We ran PBE+D4 on a (11-20)-oriented surface of GaBNP [No. 160] (slab thickness = 8.0 Å) and found that its ionization potential is 5.2 eV.